When a surface Hf atom (bonded to 5 O, and to Cl of the adsorbate; 0.8 Å below the adsorbate-free surface's top heavy atom; one of 2 alike) beside reacted SiCl4 (split into Cl3Si (on Hf and O) and Cl (on Hf)) on bare (001) surface of monoclinic HfO$_2$ (adsorbed at a surface density of 0.95 × 10¹⁴ per cm²) is calculated with r2SCAN+rVV10 (remark: the surface is metastable, as it has a lower form; includes a rearrangement of the slab; other products may be lower), the shortest Hf–O bond length is 1.96 Å, the largest bonded Hf–O distance is 2.19 Å and the Hf–Cl bond length to the adsorbate is 2.58 Å.